First-principles data

compound, space group, case, functional, remark, result
CdI2-type SiS₂, No. 164, "W(Si), 1 in 24", rVV10, -, net magnetic moment of the simulation cell (spin only) 2 μB; maximum site-projected spin moment 0.977 μB
Mo2IrCo, P4/mmm, "(110) surface, 7.6 Å film", MS0, doubtful: it includes the strain energy of another functional's geometry, surface formation energy 3.4 J m⁻²
MgSn₇O₈, No. 38, "freestanding sheet, 2 layers", HSE06+D3(BJ), -, "computed direct gap Eg,dir 2.233 eV"
Ba₄Bi₂S, No. 12, "Vac(S)⁰, 28-atom cell, from the pure elements", SCAN+rVV10, doubtful: it includes the strain energy of another functional's geometry, formation energy E_f 5.0 eV
BaMgPt₂Al, No. 119, "(100) slab, 6.4 Å film", rVV10, -, D(E) averaged from about 0.2 eV below to about 0.2 eV above EF 0.460 states/eV per atom
Sn₂GeTeSe₃, No. 8, -, DFT (LDA), -, D(E) averaged from about 0.4 eV below to about 0.4 eV above EF 0.341 states/eV per atom; G_Hill 18.33 GPa; modulus of elasticity (Hill average) 49.11 GPa; maximum zone-centre vibrational frequency of the computational cell 193.4 cm^-1; mixing enthalpy with respect to C2/m Sn₂GeTe₄ and C2/m Sn₂GeSe₄ 6.392 meV/atom; Poisson's ratio (Voigt–Reuss–Hill average) 0.339
delafossite AgInO₂, No. 166, "Li(Ag), 1 in 7", DFT (r2SCAN), -, substitution energy -2.2 eV
MoVS₃Se, No. 1, "Ta(Mo) (next to 4 S and 2 Se), 1 in 4", r2SCAN+D3(BJ), -, substitution energy -0.7 eV